Calculated properties

r²SCAN predicts that Mg4CdSSe4 in Imm2 has a transverse acoustic velocity vT in polycrystalline form of 2.239 km s⁻¹ and an elastic-constant Debye temperature TD of 253.1 K.
PET-OMat-S (machine-learned potential) gives K2CaHfS4 in P2/m a cell volume per atom of 25.0 A^3/atom.
GGA-PBEsol predicts that LiBaInSb2 in I-4m2 has a G_VRH of 17.04 GPa, a polycrystalline Young's modulus (Hill) of 44.41 GPa, a C11 of 73.35 GPa, a C12 of 13.58 GPa, a C13 of 26.48 GPa and a C33 of 58.76 GPa.
r²SCAN gives CdZnGeSe4 in I-4 (uniaxially strained by +2.4% along [100]) an E_strained − E_unstrained of 1.396 meV/atom and a σ (uniaxial, tension positive) of 0.752 GPa.